First-principles data

crystal  symmetry  case  method  remark  formation energy (EF = Eg/2) [eV]
SrLaInO4  Pca21  La on In's site, in the growth that favours it most  r²SCAN with HSE06 band edges  -  1.05
orthorhombic barium titanium oxide (Ba3Ti2O7)  #42  aluminum atom occupying a titanium lattice site (Al_Ti), in the growth that favours it most  r²SCAN with HSE06 band edges  -  0.55
rhombohedral barium tungsten oxide (Ba3W2O9)  #167  fluorine atom occupying an oxygen lattice site (F_O), site 18e at 0.85 0 0.25, in the growth that favours it most  r²SCAN with HSE06 band edges  further charges may be stable  -0.36
Ca4TiN4  P-1  Nb on Ti's site, in the growth that favours it most  r²SCAN with HSE06 band edges  further charges may be stable  -0.94
trirutile MgO6Ta2  -  magnesium-on-tantalum antisite defect (Mg_Ta), in the growth that favours it most  r²SCAN with HSE06 band edges  further charges may be stable  0.75
orthorhombic ILaO9V2  #57  vanadium-on-lanthanum antisite defect, in equilibrium with the phases into which the crystal would decompose  r²SCAN with HSE06 band edges  -  2.83
orthorhombic barium gallium fluoride (BaGaF5)  #19  praseodymium atom occupying a barium lattice site (Pr_Ba), in the growth that favours it most  r²SCAN with HSE06 band edges  -  -0.61
hexagonal strontium tantalum oxide (Sr4Ta2O9)  #176  tungsten atom occupying a tantalum lattice site (W_Ta), in the growth that favours it most  r²SCAN with HSE06 band edges  -  -0.28
hexagonal AsBBa3O3  #194  samarium atom occupying a barium lattice site (Sm_Ba), site 2b at 0 0 0.25, in the growth that favours it most  r²SCAN with HSE06 band edges  further charges may be stable  0.61
alpha-PbO2-type GeO2  -  germanium interstitial (Ge_i), in the growth that favours it most  r²SCAN with HSE06 band edges  further charges may be stable  1.55
rhombohedral perovskite AlLaO3  -  zirconium atom occupying a lanthanum lattice site (Zr_La), in the growth that favours it most  r²SCAN with HSE06 band edges  -  0.56
cubic calcium hafnium oxide (Ca6HfO8)  #225  calcium-on-hafnium antisite defect (Ca_Hf), in the growth that favours it most  r²SCAN with HSE06 band edges  further charges may be stable  0.81
tetragonal Cd3O5Si  #129  cadmium interstitial (Cd_i), in the growth that favours it most  r²SCAN with HSE06 band edges  further charges may be stable  0.55
SrBi2Nb2O9  Cmc21  W on Nb's site, in the growth that favours it most  r²SCAN with HSE06 band edges  -  -0.62
monoclinic CuLaSTe  #14  gadolinium atom occupying a lanthanum lattice site (Gd_La), in the growth that favours it most  r²SCAN with HSE06 band edges  -  0.09
orthorhombic barium aluminum oxide (Ba2Al2O5)  #74  chromium atom occupying an aluminum lattice site (Cr_Al), site 4e at 0 0.25 0.07, in the growth that favours it most  r²SCAN with HSE06 band edges  The perfect crystal gains by a distortion that a defect or a carrier set off in another calculation, so it is probably unstable at 0 K, and these numbers are for the undistorted form  0.54
triclinic strontium bismuth vanadium oxide (Sr2BiV3O11)  #2  manganese atom occupying a vanadium lattice site (Mn_V), site 2i at 0.14 0.11 0.84, in the growth that favours it most  r²SCAN with HSE06 band edges  -  1.19
monoclinic Hf3N2O3  #8  oxygen-site vacancy (V_O), site 2a at 0.91 0 0.82, in the growth that favours it most  r²SCAN with HSE06 band edges  -  1.82
Na2Sb4O7  C2/c  Sn on Sb's site, site 8f at 0.14 0.25 0.68, in the growth that favours it most  r²SCAN with HSE06 band edges  -  1.01
rutile O2Ti  #136  argon interstitial (Ar_i), in the growth that favours it most  r²SCAN with HSE06 band edges  further charges may be stable  6.46
trigonal As2O6Pb  #162  manganese atom occupying an arsenic lattice site (Mn_As), in the growth that favours it most  r²SCAN with HSE06 band edges  further charges may be stable  -0.23
monoclinic SSe2Zn3  #9  selenium interstitial (Se_i), in the growth that favours it most  r²SCAN with HSE06 band edges  -  2.54
monoclinic gallium aluminum phosphide (GaAl2P3)  #9  aluminum-site vacancy (V_Al), site 4a at 0.5 0.08 0.5, in the growth that favours it most  r²SCAN with HSE06 band edges  further charges may be stable  3.58
triclinic lutetium gallium sulfide (Lu5GaS9)  #2  manganese atom occupying a gallium lattice site (Mn_Ga), in the growth that favours it most  r²SCAN with HSE06 band edges  -  0.67